Cu22OTe16 [Cm], wavelength: 633, thickness: 10 / r2SCAN, for the best-conducting or the mean polarisation (remark: above a zero of ε1 at 1.86 eV that is too damped to count) / energy of the lowest plasmon for the best-conducting or the mean polarisation: 15.64 eV